Computed values

According to r²SCAN, monoclinic Cs₂BaCd₂O₄ (C2/m) has a mean electron effective mass of 0.43 m_e.
At the r²SCAN+U level, LaCrTiO6 (P-31c) shows a net magnetic moment of 0.11 μB/atom.
At the r²SCAN level, tetragonal ScMgSn₂ (P4/mmm) shows a formation energy of -0.39 eV/atom.
At the r²SCAN level, orthorhombic ScTaB₄ (Immm) shows a field gradient Vzz (Sc) of 1.94 ×10²¹ V/m², a field gradient's asymmetry (Sc) of 0.22, a quadrupole coupling size (Sc) of 10.3 MHz, a highest NQR line (Sc) of 2.20 MHz, a field gradient Vzz (Ta) of 9.61 ×10²¹ V/m² and a field gradient's asymmetry (Ta) of 0.35.
According to HSE06, trigonal Na₂RaCoV₂O₈ (P3̄) has a calculated band gap of 3.72 eV.
At the r²SCAN with spin–orbit coupling level, tetragonal Fe₃Ni₁₂Al (P4/mmm) shows a spin magnetisation of 1.14 T.
According to r²SCAN, tetragonal Ca₂PtAuN (P4/mmm) has a shear modulus of 41.7 GPa, a Young's modulus of 108 GPa, a Poisson ratio of 0.29, a density of 8.40 g/cm³, a hydrostatic bulk modulus of 77.2 GPa and a universal anisotropy index of 1.1.
At the r²SCAN+rVV10 shifted to the HSE06 gap level, rhombohedral ordered Sn₀.₅Ge₀.₅Te (R3̄m) shows a refractive index at 589 nm (across c) of 3.39 and a refractive index at 589 nm (along c) of 3.34.
According to r²SCAN, orthorhombic ZrWMo₁₄ (Cmmm) has a volume of 15.9 Å³/atom.
At the r²SCAN level, tetragonal Y₂TaNi₉ (P4/mmm) shows a volume of 13.3 Å³/atom.
At the r²SCAN level, tetragonal SrCoCuGe₂ (I4̄m2) shows a calculated band gap of 0.00 eV.
According to r²SCAN, Sr3Pa2ZrN6 (C2/m) has a wavelength (dip in reflectance) of 670 nm and a reflectance (dip in reflectance) of 15 %.